Computed values

With DFT-r2SCAN, we obtain for Cu2Ga2TeS3 (C2) a mean atomic volume of 20.6 Å³/atom.
Calculations on InGaS2 (P2_1/m, #11) with DFT-HSE06 yield a mean atomic volume of 28.9 Å³/atom.
With DFT-r2SCAN, we obtain for AgCuAl2Te4 (I-42m, #121) a mean atomic volume of 29.0 Å³/atom.
Calculations on AgGa3 (P4/mmm, #123) with PET-OMat-S (machine-learned potential) yield a mean atomic volume of 18.3 Å³/atom.
With r2SCAN+D3(BJ)-ATM, we obtain for FrGaO2 (I-42d, #122) (biaxial ε∥ = -1.2%, (001) plane) a mean atomic volume of 18.2 Å³/atom.
With optB86b-vdW, we obtain for Ti3Nb3Al2C4 (P-3m1, #164) a mean atomic volume of 13.1 Å³/atom.
Calculations on CsRbSr2As2 (P4mm) with PET-MAD-S 1.6 (machine-learned potential) yield a mean atomic volume of 40.5 Å³/atom.
Calculations on LaAgCdSb2 (P3m1) with DFT-PBEsol yield a mean atomic volume of 27.5 Å³/atom.